CuAgCdGeSe2Te2 in P1 by HSE06 → energy of mixing ΔE_mix (reference states: Ag₂CdGeSe₂Te₂ and Cu₂CdGeSe₂Te₂, both in space group C2) 1.848 meV per atom